First-principles data

r2SCAN+rVV10 with HSE06 band edges gives the Sc$_\text{Sb}$ defect in ScSb$_{3}$Te$_{6}$ in R-3m, rhombohedral (growth conditions most conducive to defect formation) a formation energy E$_{f}$ of the defect with charge 0 for a Fermi level at the top of the valence band of 0.08 eV.
HSE06 predicts that the (11-1) surface of BiKO$_{2}$ in C2/c, monoclinic (outermost layer K, subsurface O, from the bulk band edges) has an E$_{vac}$ − E$_{VBM}$ of 4.02 eV.
HSE06 predicts that the (10-1) surface of PrKSiS$_{4}$ in P2$_{1}$, monoclinic (outermost layer Pr, subsurface S, from the bulk band edges) (remark: 4f levels left out) has an E$_{vac}$ − E$_{VBM}$ of 5.66 eV.
r²SCAN predicts that the (10-10) surface of Bi$_{2}$CuZr$_{6}$ in P-62m, hexagonal (outermost layer Zr, subsurface Bi) has a surface energy of 1.42 J m⁻².
r2SCAN with HSE06 band edges predicts that the Va$_\text{Mg}$ defect in GaMg$_{2}$SbN$_{4}$ in Pmn2$_{1}$, orthorhombic (remark: further charges may be stable) has a (−/2−) charge transition level above the VBM of 1.92 eV and a (−/2−) charge transition level below the CBM of 0.72 eV.
HSE06 predicts that the As$_\text{Ge}$-Sb$_\text{Ge}$ associate in diamond-cubic Ge has a (2+/0) charge transition level above the VBM of 0.46 eV and a (2+/0) charge transition level below the CBM of 0.29 eV.
r2SCAN+rVV10 predicts that InSe$_{3}$ in P1, triclinic has an exfoliation energy of 18.5 meV/Å², an exfoliation energy per atom of 79 meV/atom, a work function difference ΔΦ between the two faces of the monolayer of 0.08 eV, a layer thickness between outermost atomic planes of 4.96 Å and a layer-to-layer distance in the crystal of 6.65 Å.
r²SCAN gives the (110) surface of FeTe2 in Pa-3 (ending in half a plane of Te over FeTe and Te) a surface energy of 0.44 J m⁻².